DFT results

Compound, Functional, Remark, Thermochemical threshold at 0 K [eV]
gas-phase dissociative ionization e⁻ + SiMe(NCO) → Si(NCO) + CH3⁺ + 2 e⁻, r²SCAN-D4//ωB97X-D3(BJ), not checked against measurements, 13.02
gas-phase dissociative ionization e⁻ + ZrMe4 → ZrMe3 + CH3⁺ + 2 e⁻, PBE0-D3(BJ)//ωB97X-D3(BJ), not checked against measurements, 13.11
the gas-phase ion-pair formation e⁻ + BMeF → BF⁺ + CH3⁻ + e⁻, PBE0-D3(BJ)//ωB97X-D3(BJ), not checked against measurements, 13.32
gas-phase ion-pair formation e⁻ + Co(MeCp) → Co⁺ + MeCp⁻ + e⁻, PBE0-D3(BJ)//ωB97X-D3(BJ), not checked against measurements, 8.74
the gas-phase dissociative electron attachment e⁻ + HfCl4(PH3) → HfCl3(PH3) + Cl⁻, PBE0-D3(BJ)//ωB97X-D3(BJ), not checked against measurements, 1.49
Sn⁺ + H⁻ ion-pair channel in gas-phase electron–SnH collisions, B2GP-PLYP-D3(BJ)//ωB97X-D3(BJ), not checked against measurements, 9.00
the gas-phase ion-pair formation e⁻ + GeCl3(OSiMe3) → GeCl2(OSiMe3)⁺ + Cl⁻ + e⁻, PBE0-D3(BJ)//ωB97X-D3(BJ), not checked against measurements, 8.07
the gas-phase dissociative electron attachment e⁻ + TaF5(PH3) → TaF4(PH3)⁻ (as loosely held pieces) + F, PBE0-D3(BJ)//ωB97X-D3(BJ), not checked against measurements, 4.58